DFT results

crystal & system & method & remark & quadrupole coupling C_Q of ¹⁷O [MHz] \\
\hline
non-crystalline In–Ga–Zn oxide with [In]:[Ga]:[Zn] = 10:1:1 & O atom (bonded to 3 In; 1.61 Å from the defect) at interstitial H (charge -1; as a hydroxyl; nearest metals In at 2.6 Å, In at 2.6 Å, In at 2.8 Å, In at 2.9 Å and In at 3.0 Å) & HSE06 on r2SCAN geometries & such values missed their lab check; a learned potential made the glass; it may ionize in a larger cell; metals trap two of the electrons, and in HSE06 such forms are almost never as stable as charge +1; includes a lasting rearrangement of the glass & 2.62 \\
am-InGaZnO4 & O atom (bonded to 4 In; 3.06 Å from the defect) at interstitial H (charge +1; as a hydroxyl; nearest metals Ga at 2.3 Å, Zn at 2.5 Å, Zn at 2.5 Å, In at 2.6 Å and Zn at 2.7 Å) & LAK on r2SCAN geometries & such values missed their lab check; a learned potential made the glass & 3.45 \\
non-crystalline In–Ga–Zn oxide with [In]:[Ga]:[Zn] = 2:1:2 & O atom (bonded to 1 In and 2 Zn; 3.13 Å from the defect) at interstitial H (charge +1; as a hydroxyl; nearest metals In at 2.5 Å, Zn at 2.7 Å, In at 2.8 Å, Ga at 2.9 Å and In at 3.1 Å) & LAK on r2SCAN geometries & such values missed their lab check; a learned potential made the glass & 3.81 \\
non-crystalline In–Ga–Zn oxide with [In]:[Ga]:[Zn] = 3:1:1 & O atom (bonded to 3 In and 1 Zn; 3.28 Å from the defect) at interstitial H (charge +1; as a hydroxyl; nearest metals In at 2.5 Å, Zn at 2.6 Å, In at 2.8 Å, In at 2.8 Å and Zn at 2.8 Å) & LAK on r2SCAN geometries & such values missed their lab check; a learned potential made the glass; includes a lasting rearrangement of the glass & 1.66 \\